Calculated properties

formula  symmetry  case  theory  ΔE_sub [eV]
TiMoCN  P-3m1  Nb_Ti (next to 6 N), 1 of 8 replaced  PBEsol  1.07